r2SCAN meta-GGA predicts that nitrogen substituting for oxygen in amorphous indium gallium zinc oxide (In:Ga:Zn = 1:1:4) (at an O site originally bonded to Zn at 1.94 Å, Zn at 1.99 Å, Zn at 2.01 Å, Zn at 2.02 Å, Fermi level at the conduction band minimum, against ½N2 and ½O2) (remark: a learned potential made the glass; not checked against measurements, and a related check on crystals missed; a single hole may be bound too weakly; one site in one model; may include the glass's own relaxation) has a formation energy of the defect in the 0 charge state of 4.29 eV.
PBEsol ΔSCF on r²SCAN geometries predicts that Hf on In's site next to a vacancy of In in InGaZnO4 (space group P2/m) (Ga and Zn ordered in rows, charge -2, on the In site with 6 O at 2.15 to 2.21 Å and the In site with 6 O at 2.17 to 2.23 Å, atom: O with 1 Zn at 1.88 Å and 2 In at 2.06 Å, 2.4 Å from the defect) (remark: such values missed their lab check) has an O 1s core-level shift relative to the same site in the perfect crystal of -1.49 eV and an O 1s XPS chemical shift vs. the mean of all oxygen sites in the defect-free crystal of -1.73 eV.
ωB97M-V//r²SCAN+rVV10 predicts that the reaction S-H* + Hf(NMe2)4 → S-Hf(NMe2)3* + HNMe2 (first ligand exchange) on Ge(100)-(2×1) with each dimer carrying SH on one atom and H on the other, SH always on the same side of the row (1.28 nm² cell) (remark: r2SCAN+rVV10 missed its lab check on barriers; a barrierless path may exist; the reference surface relaxed to a lower form) has an energy barrier measured from the adsorbed state of 0.14 eV, an energy of the transition state above the separated reactants of -0.55 eV, an E_a,rev (from adsorbed products) of 1.08 eV and a ΔE‡_overall, largest rise from any state to a subsequent one, desorption step included of 0.49 eV.
r²SCAN on HSE06 geometries predicts that a tungsten interstitial defect (W_i) in baddeleyite-type HfO2 (charge +1, spin 1/2, about C1 symmetry, nucleus: W with 6 O at 2.09 to 2.21 Å and 4 Hf at 2.59 to 2.84 Å, part of the defect and with the most spin) has a ∫(ρ↑ − ρ↓) dV over the atom's Voronoi cell of 0.679 electrons.
unimolecular rate theory on CCSD(T)//PBE0-D3(BJ) predicts that gaseous CHCCHCHCCH (10 Pa in 100 Pa of N2) (remark: the same calculation in ωB97M-V missed its lab check on main-group rates; faster routes may be missing) has a lg(k_upper / s⁻¹) at 100 °C, one-step unimolecular decomposition, sum over channels of -42.9, a lg(k_upper / s⁻¹) at 200 °C, one-step unimolecular decomposition, sum over channels of -30.1, a lg(k_upper / s⁻¹) at 300 °C, one-step unimolecular decomposition, sum over channels of -21.7 and a lg(k_upper / s⁻¹) at 400 °C, one-step unimolecular decomposition, sum over channels of -15.8.
TASK predicts that oxygen vacancy near the GeO2/Ge(001) interface (0.8 Å into the Ge from interface 2, at a site bonded to 2 Ge) (remark: one site in one model; shallow levels aren't counted) has a thermodynamically stable charge state across the entire band gap of Ge of 0.00 e.
DD-r²SCAN predicts that substitutional cobalt on the silicon site (CoSi) in 4H-SiC (space group P6_3mc) (in its lowest form at each charge) (remark: not checked against measurements) has an algebraically smallest eigenvalue of P_ij, the elastic dipole tensor, in the 0 charge state (positive if the crystal expands) of -0.8 eV, a second-largest principal component of the elastic dipole tensor for charge state 0 (positive if the defect expands the lattice) of -0.8 eV and a largest principal value of the elastic dipole tensor in charge state 0 (positive for lattice expansion) of 8.4 eV.
rev-vdW-DF2 predicts that the band of the scissor of NH2 bonded to Si (4 modes per cell) at the reacting site after the step N-H* + HfCl4 → N-HfCl3* + HCl on α-cristobalite SiO2(101) at a coverage of 4.9 NH2 nm⁻² (1.6 nm² cell) (remark: such values missed their lab check in r2SCAN+rVV10; one of several forms of this termination; the product may have lower forms) has an intensity-weighted centroid of the harmonic frequencies of 1541 1/cm.